wurtzite AlN (P6$_{3}$mc, No. 186), Y$_{\mathrm{Al}}$-Hf$_{\mathrm{Al}}$ associate, charge 0, spin 1/2, about C1 symmetry, nucleus: Al with 4 N at 1.88 to 1.89 Å, 5.31 Å from the atom with the most spin by PBEsol on HSE06 geometries (remark: the isotropic part lacks core polarization) -> isotropic component of the aluminum-27 hyperfine interaction 26.9 MHz, b(²⁷Al) = (A$_{∥}$ − A$_{iso}$)/2 0.88 MHz
alpha-Al2O3 (R-3c), Ir on Al's site, charge -1, spin 1/2, about C1 symmetry, nucleus: Al with 6 O at 1.82 to 2.03 Å, 2.75 Å from the atom with the most spin by PBEsol on HSE06 geometries (remark: the isotropic part lacks core polarization) -> isotropic component of the aluminum-27 hyperfine interaction -2.75 MHz, b(²⁷Al) = (A$_{∥}$ − A$_{iso}$)/2 0.84 MHz